Computed values

compound, system, theory, remark, dissociation energy at 0 K [eV]
dissociation of gas-phase BH2(NH3)⁺ into BH(NH3)⁺ and H, -, ωB97M-V//ωB97X-D3(BJ), not checked against measurements, 4.78
IrH2⁻ + Cl dissociation channel of isolated IrH2Cl⁻, -, ωB97M-V//ωB97X-D3(BJ), "not checked against measurements; unsure, as CCSD(T) disagrees; a ground state's spin is unsure", 5.24
gas-phase dissociation Au(N2)⁺ (rearranged) → Au + N2⁺, -, ωB97M-V//ωB97X-D3(BJ), "not checked against measurements; unsure, as CCSD(T) disagrees", 8.06
gas-phase dissociation SiH2(SiMe3)⁺ → SiH2 + SiMe3⁺, -, ωB97M-V//ωB97X-D3(BJ), not checked against measurements, 1.57
gas-phase elimination of the CF3⁻ anion from Al(CF3)Cl⁻ to leave AlCl, -, ωB97M-V//ωB97X-D3(BJ), not checked against measurements, 1.84
gas-phase dissociation HfCp(NMe2)⁻ → HfCp⁻ + NMe2, -, ωB97M-V//ωB97X-D3(BJ), not checked against measurements, 3.89
the gas-phase dissociation CF2I⁻ → CF2⁻ + I, -, ωB97M-V//ωB97X-D3(BJ), not checked against measurements, 3.03
the gas-phase dissociation c-C3F6O⁺ (rearranged) → C2F3O⁺ (SMILES F[C]1OC1(F)F) (rearranged) + CF3, parent molecule: hexafluoropropylene oxide, ωB97M-V//ωB97X-D3(BJ), not checked against measurements, 1.40
TaCl5 + NH3⁺ product channel in the gas-phase dissociation of TaCl5(NH3)⁺, -, ωB97M-V//ωB97X-D3(BJ), not checked against measurements, 1.55
the gas-phase dissociation iPr-fmd⁺ (rearranged) → CH3CHNCHNCH(CH3)2 + CH3⁺, "parent molecule: the neutral radical of the N,N'-diisopropylformamidinato ligand", ωB97M-V//ωB97X-D3(BJ), not checked against measurements, 5.23
gas-phase dissociation S(OH)(OEt)⁻ (rearranged) → S(OH) + OEt⁻, -, ωB97M-V//ωB97X-D3(BJ), not checked against measurements, 2.32
the gas-phase dissociation HfF2(NH2)⁺ → HfF2 + NH2⁺, -, ωB97M-V//ωB97X-D3(BJ), not checked against measurements; the spin-orbit correction may lower a closed shell slightly too much, 8.28
the gas-phase dissociation GeFI2⁻ → GeI2⁻ + F, -, ωB97M-V//ωB97X-D3(BJ), not checked against measurements, 5.35
gas-phase reaction W(O)H⁻ → WO + H⁻, -, ωB97M-V//ωB97X-D3(BJ), not checked against measurements; a ground state's spin is unsure, 3.38
the gas-phase dissociation SnMeCl3⁺ → SnCl3⁺ + CH3, -, ωB97M-V//ωB97X-D3(BJ), not checked against measurements, 1.12
dissociation of gas-phase TiO(OH)⁺ into Ti(OH)⁺ and O, -, ωB97M-V//ωB97X-D3(BJ), "not checked against measurements; unsure, as CCSD(T) disagrees", 5.94
SnI2 + O⁺ dissociation channel of isolated SnOI2⁺, -, ωB97M-V//ωB97X-D3(BJ), not checked against measurements, 7.26
the gas-phase dissociation GaMe2(GeH3)⁻ → GaMe2 + GeH3⁻, -, ωB97M-V//ωB97X-D3(BJ), not checked against measurements, 1.63
gas-phase dissociation HfCl4(OMe2)⁻ → HfCl4⁻ + Me2O, -, ωB97M-V//ωB97X-D3(BJ), not checked against measurements, 0.36
gas-phase dissociation GeMe(vinyl)⁻ → GeMe + C2H3⁻, -, ωB97M-V//ωB97X-D3(BJ), not checked against measurements, 3.18
the gas-phase dissociation SiF3(OPh)⁺ → SiF3 + OPh⁺, -, ωB97M-V//ωB97X-D3(BJ), not checked against measurements, 4.44
the gas-phase dissociation SnH3(SiH3)⁺ → SnH3 + SiH3⁺, -, ωB97M-V//ωB97X-D3(BJ), not checked against measurements, 1.70
the gas-phase dissociation GeMe2I⁻ → GeMeI + CH3⁻, -, ωB97M-V//ωB97X-D3(BJ), not checked against measurements, 3.93
MoF⁻ + S dissociation channel of isolated MoSF⁻, -, ωB97M-V//ωB97X-D3(BJ), not checked against measurements; a ground state's spin is unsure, 5.28